{"formula": "alpha-cristobalite SiO2", "sg": "P41212", "case": "(112) surface", "xc": "r2SCAN+rVV10", "surface energy γ [J/m²]": 1.83, "lab value": "SiO2 (amorphous): mean surface energy 0.259 J/m² (296 K, heat of solution)"}